1. a-In–Ga–Zn–O with cation ratio In:Ga:Zn = 2:2:1, O atom (bonded to 1 In and 2 Ga; 2.45 Å from the defect) at interstitial H (charge -1; as H on metal; nearest metals In at 1.7 Å, Ga at 2.5 Å, Ga at 2.6 Å, Zn at 3.2 Å and Ga at 3.3 Å): r2SCAN (remark: not checked against measurements; a learned potential made the glass; usually not the lowest form at this charge; includes a lasting rearrangement of the glass; without the cell's charged background, about 0.2 eV higher per unit of positive charge; with the core hole its sign may differ) initial-state O 1s core-level shift (CLS) from the mean O binding energy in the defect-free film 0.17 eV, initial-state O 1s core-level binding energy shift relative to the same atom in the defect-free structure -0.02 eV
2. slab model of the monoclinic ZrO2 (-101) surface (P21/c, free-standing, 8 cation layers), 35 Å² surface cell, 1 HCl added to each of the top and bottom faces: r2SCAN on r2SCAN+rVV10 geometries (remark: not checked against measurements; sensitive to the arrangement of H) magnitude of the vacuum-level offset between the two faces 0.00 eV
3. gas-phase reaction RuBr4 → RuBr3 + Br: a collision-limit estimate on ωB97M-V//PBE0-D3(BJ) (remark: not checked against measurements; unsure, as CCSD(T) disagrees) log10 of the upper-bound first-order rate constant (s⁻¹) in the high-pressure limit at 200 °C -1.7, log10 of the upper-bound first-order rate constant (s⁻¹) in the high-pressure limit at 300 °C 1.8, log10 of the upper-bound first-order rate constant (s⁻¹) in the high-pressure limit at 400 °C 4.3
4. a-In–Ga–Zn–O with cation ratio In:Ga:Zn = 2:1:2, O atom (of a hydroxyl; neighbours Zn at 2.11 Å (which has 4 O), In at 2.28 Å (5 O), In at 2.48 Å (5 O); H at 0.982 Å; 0.98 Å from the defect) at interstitial H (charge +1; as a hydroxyl; nearest metals In at 2.5 Å, Zn at 2.7 Å, In at 2.8 Å, Ga at 2.9 Å and In at 3.1 Å), spectrum broadened by 1 eV, photon energies calibrated using the experimental ZnO peak: r2SCAN with a full core hole (remark: not checked against measurements; a learned potential made the glass) O K-edge absorption cross section at the 1st of 5 peaks 0.79 Mb, maximum cross-section σ_max of O K-edge absorption peak 2 of 5 1.04 Mb, oxygen K-edge X-ray absorption cross section at peak 3 of 5 1.09 Mb, O K-edge absorption cross section at the 4th of 5 peaks 0.43 Mb, O K-edge absorption cross section at the 5th of 5 peaks 0.40 Mb
5. CH3I on Al/Rh-terminated RhAl(110): rev-vdW-DF2 smallest bond length between I of the adsorbate and Rh of the surface 2.70 Å, intra-adsorbate C–H bond length 1.09 Å, intra-adsorbate C–I bond length 2.18 Å
6. Ge (Fd-3m) with Ga on 0.781% of the Ge sites (3.4×10²⁰ cm⁻³), periodic array of neutral dopants, at the undoped r2SCAN lattice, no spin-orbit coupling, conduction band edge taken at L: LAK on r2SCAN geometries (remark: not checked against measurements) free-hole count per dopant 1
7. reaction C2H6* → 2 CH3* on Ni-terminated δ-Ni2Si(100) (axes b < a < c): optB88-vdW//rev-vdW-DF2 (remark: the same calculation in rev-vdW-DF2 missed its lab check) activation energy (E_a) relative to the adsorbed reactant state 1.95 eV, apparent activation energy relative to the gas-phase reactant 1.55 eV
8. gas-phase dissociation AsH2Ph → AsH2 + Ph: CCSD(T)//ωB97X-D3(BJ) (remark: not checked against measurements) ΔE_diss(0 K) 3.11 eV
9. near-interface V_O in a HfO2/SiO2/Si(001) heterostructure, 0.3 Å into the Si from interface 1, the upper (001) face of Si against SiO2, total charge 0, reaction: among the atoms of Si-Si + HCl, a step that breaks Si-Si, Hf-Cl and O-H and forms Si-H, Si-Cl and Si-H: r2SCAN+rVV10 (remark: one path at one site in one model; an end point may not be fully relaxed; the path dips below its end; not checked against measurements) formation energy of the final state from the neutral site and gas-phase HCl -0.24 eV
10. a-In–Ga–Zn–O with cation ratio In:Ga:Zn = 1:1:2, O atom (bonded to 2 In and 2 Zn; 2.63 Å from the defect) at an O vacancy (charge +2; the missing O was bonded to 3 In and 1 Zn; nearest metals In at 2.1 Å, In at 2.2 Å, Zn at 2.4 Å, In at 2.8 Å and Zn at 3.5 Å): LAK on r2SCAN geometries (remark: such values missed their lab check; a learned potential made the glass; includes a lasting rearrangement of the glass) ¹⁷O quadrupole coupling constant (C_Q) -3.08 MHz
11. gaseous TiS, name: titanium monosulfide: PBE0-D3(BJ)//ωB97X-D3(BJ) (remark: the singlet is spin-contaminated, so the true gap is probably about twice this) S–T gap E_singlet − E_triplet (without ZPVE) 0.47 eV
12. hcp Ru(10-10) / 15.6 O atoms nm⁻² / hcp Ru(10-10), bottom layer named first, in-plane close-packed directions parallel: r2SCAN (remark: this method missed its lab check; an idealized interface; it has moments that may be an artifact) work of separation at the weakest cut 1.81 J/m^2